First-principles data

Within GFN1-xTB (tight binding), hexagonal MoSSe [P-6m2] (+4.5% shear strain between [11-20] and [1-100]) is found to have a strain-induced change in total energy of 6.113 meV atom⁻¹ and a shearing stress (τ) of 2.292 GPa.
tetragonal ordered Hf0.5Ti0.5O2 [I-4m2] (+1.5% biaxial strain in the (110) plane, other dimensions held) was studied in RPBE, where its strain-induced change in total energy equals 6.252 meV atom⁻¹ and its mean in-plane stress (negative in compression) equals 4.908 GPa.
orthorhombic Ti2Ta2Ru5Al [Amm2] (+2% uniaxial strain along [001], other dimensions held) was studied in DFT (PBEsol), where its strain-induced change in total energy equals 6.524 meV atom⁻¹ and its uniaxial tensile stress (negative in compression) equals 7.452 GPa.
A 2D slab of ordered Hf0.5Zr0.5S2 (+1% biaxial strain in its plane) was studied in PET-MAD-S 1.6 (machine-learned potential), where its strain-induced change in total energy equals 2.144 meV atom⁻¹ and its mean in-plane 2D stress (positive = tensile) equals 0.863 N/m.
tetragonal Fe2IrPd [P4/mmm] (+1.6% biaxial strain in the (001) plane, other dimensions held) was studied in DFT (PBE) (remark: doubtful), where its strain-induced change in total energy equals 8.486 meV atom⁻¹.
hexagonal PbSi2C3 [P63mc] (-1.5% biaxial strain in the (11-20) plane) was studied in PET-OMat-S (machine-learned potential), where its strain-induced change in total energy equals 7.069 meV atom⁻¹ and its mean in-plane stress (negative in compression) equals -5.885 GPa.
Within PET-OMat-S (machine-learned potential), orthorhombic Fe2OSe [Cmmm] (+1% biaxial strain in the (001) plane) is found to have a strain-induced change in total energy of 2.446 meV atom⁻¹ and a mean in-plane stress (negative in compression) of 2.240 GPa.
Within DFT (r2SCAN), In3AlSb4 [Cm] (+3% biaxial strain in the (010) plane) (remark: doubtful) is found to have a strain-induced change in total energy of 17.03 meV atom⁻¹.
Within GFN1-xTB (tight binding), monoclinic ordered In0.5Ga0.25Al0.25N [Pm] (+3% biaxial strain in the (010) plane, other dimensions held) is found to have a strain-induced change in total energy of 15.66 meV atom⁻¹ and a mean in-plane stress (negative in compression) of 5.331 GPa.
Within DFT (PBEsol), monoclinic LiNbO3 [P21/c] (-2.25% uniaxial strain along [100], other dimensions held) is found to have a strain-induced change in total energy of 1.704 meV atom⁻¹ and a uniaxial tensile stress (negative in compression) of -2.020 GPa.
D022 TaGa3 (+2% biaxial strain in the (001) plane) was studied in PET-OMAD-S (machine-learned potential), where its strain-induced change in total energy equals 10.66 meV atom⁻¹ and its mean in-plane stress (negative in compression) equals 5.251 GPa.
Within SevenNet-l3i5 (machine-learned potential), monoclinic Mn3Ga [P21/m] (+1% biaxial strain in the (010) plane) (remark: doubtful) is found to have a strain-induced change in total energy of 1.922 meV atom⁻¹ and a mean in-plane stress (negative in compression) of 2.488 GPa.
hexagonal FePd [P63/mmc] (+1.8% shear strain between [1-100] and [0001]) was studied in MEAM (force field), where its strain-induced change in total energy equals 0.386 meV atom⁻¹ and its shearing stress (τ) equals 0.504 GPa.
Within DFT (r2SCAN), a 2D slab of ordered GaTe0.5Se0.5 (+0.5% biaxial strain in its plane) is found to have a strain-induced change in total energy of 0.307 meV atom⁻¹ and a mean in-plane 2D stress (positive = tensile) of 0.449 N/m.
Fe2Ni [P-3m1] (+2% biaxial strain in the (0001) plane) was studied in EAM (force field), where its strain-induced change in total energy equals 7.947 meV atom⁻¹ and its mean in-plane stress (negative in compression) equals 5.220 GPa.
Within WC, tetragonal LiNaO [P4/nmm] (-2.4% biaxial strain in the (001) plane, other dimensions held) is found to have a strain-induced change in total energy of 5.959 meV atom⁻¹ and a mean in-plane stress (negative in compression) of -3.988 GPa.
CaF2-type NiSi2 (-1% biaxial strain in the (111) plane) was studied in GFN1-xTB (tight binding), where its strain-induced change in total energy equals 0.959 meV atom⁻¹ and its mean in-plane stress (negative in compression) equals -0.786 GPa.
RuNiSi2 [P21] (-2% uniaxial strain along [001]) was studied in MACE-MPA-0 (machine-learned potential), where its strain-induced change in total energy equals 3.103 meV atom⁻¹ and its uniaxial tensile stress (negative in compression) equals -4.133 GPa.
hexagonal NbSSe [P-6m2] (+1.5% uniaxial strain along [1-100]) was studied in PBE+D3(BJ), where its strain-induced change in total energy equals 1.771 meV atom⁻¹ and its uniaxial tensile stress (negative in compression) equals 2.148 GPa.
hexagonal ordered Sn0.25Ge0.75 [P63mc] (-1% biaxial strain in the (0001) plane) was studied in MACE-MPA-0 (machine-learned potential), where its strain-induced change in total energy equals 2.011 meV atom⁻¹ and its mean in-plane stress (negative in compression) equals -1.247 GPa.
Ruddlesden-Popper Ba2SnO4 (+3% biaxial strain in the (110) plane, other dimensions held) was studied in DFT (PBEsol), where its strain-induced change in total energy equals 20.63 meV atom⁻¹ and its mean in-plane stress (negative in compression) equals 6.495 GPa.
Within PET-OMAD-S (machine-learned potential), orthorhombic Ni3Sb (+1% uniaxial strain along [001]) is found to have a strain-induced change in total energy of 0.546 meV atom⁻¹ and a uniaxial tensile stress (negative in compression) of 1.424 GPa.
Within PET-MAD-S 1.6 (machine-learned potential), rhombohedral AlB4N5 [R3m] (-1% biaxial strain in the (10-10) plane) is found to have a strain-induced change in total energy of 3.381 meV atom⁻¹ and a mean in-plane stress (negative in compression) of -8.308 GPa.
Ti4AlN3 MAX phase (-1.2% uniaxial strain along [11-20]) was studied in PET-MAD-S 1.6 (machine-learned potential), where its strain-induced change in total energy equals 1.718 meV atom⁻¹ and its uniaxial tensile stress (negative in compression) equals -4.022 GPa.